First-principles data

Within rev-vdW-DF2, an ordered monolayer of the thiol C8H18S (R-SH → RS* + ½ H2, R = octyl) on bare Rh(111) (4.6 molecules per nm², 2 per cell) (remark: this kind of calculation missed its lab check) is found to have a film thickness from the topmost atom of the uncoated substrate to the topmost atom of the monolayer, ignoring hydrogen of 10.1 Å.